Y8P4Se3 (space group C2/m, No. 12)
functional: DFT-r2SCAN
elastic constant (C11): 188 GPa
elastic constant (C12): 26.0 GPa
elastic constant (C13): 28.2 GPa
elastic constant (C22): 183 GPa
elastic constant (C23): 30.8 GPa
elastic constant (C33): 182 GPa

Sr2LuBiO6 (space group P21/c)
functional: DFT-r2SCAN
distance to the next valence band: 0.00 eV

PdSe (space group P4_2/mbc, No. 135)
functional: DFT-r2SCAN
electrons per atom (filled shells, Pd 4d): 9.0
band centre from the valence band top (filled shells, Pd 4d): -2.35 eV
electrons per atom (filled shells, Se 4p): 4.3
band centre from the valence band top (filled shells, Se 4p): -3.36 eV

C20H6F12O12S4 (space group P-1)
functional: r2SCAN+rVV10
electron mass (at 9° from a): 7.4 m_e
electron mass (at 16° from the normal to the ac plane): 16 m_e

C18H16N2O2S2 (space group P-1, No. 2)
functional: r2SCAN+rVV10
electrons per atom (filled shells, N 2p): 3.7
band centre from the valence band top (filled shells, N 2p): -3.23 eV
electrons per atom (filled shells, S 3p): 3.8
band centre from the valence band top (filled shells, S 3p): -2.92 eV

NiMg3O4 (space group Cmmm, No. 65)
functional: r2SCAN+U
mean spins with what they induce (Ni): 2 μB

Zr2HfSc3N6 (space group C2/m, No. 12)
functional: DFT-r2SCAN
states at the Fermi level: 0.24 per eV per atom

breyite (CaSiO3) (space group P-1)
functional: DFT-r2SCAN
electron mass (at 33° from b): 0.48 m_e
electron mass (at 33° from the normal to the bc plane): 0.52 m_e
electron mass (at 8° from the normal to the ab plane): 0.55 m_e

Cs6Ti2O7 (space group P21/c)
functional: DFT-r2SCAN
volume: 24.2 Å³ per atom

USc2NaO6 (space group R3, No. 146)
functional: r2SCAN+U
magnetisation: 0.090 T

InNb4C2N (space group P-6m2, No. 187)
functional: DFT-r2SCAN
permittivity at 633 nm (ε1): 5.3
permittivity at 633 nm (ε2): 21

Pt2IrLi (space group Cmmm, No. 65)
functional: DFT-r2SCAN
calculated band gap with spin-orbit coupling: 0.00 eV